Formula & Space group & Functional & Formation energy [eV per atom] \\
\hline
rhombohedral Pd3Tl2Se2 & R-3m & r2SCAN meta-GGA & -0.4 \\